DFT results

A Zn atom occupying a Ga lattice site (ZnGa) in gallium phosphide (charge -1, atom: P with 3 Ga at 2.34 Å and 1 Zn at 2.35 Å, 2.3 Å from the defect) was studied in DFT (r2SCAN), where its ground-state partial charge on phosphorus from Bader analysis equals -0.80 e and its shift in the QTAIM atomic charge of P from its value in the defect-free crystal equals 0.00 e.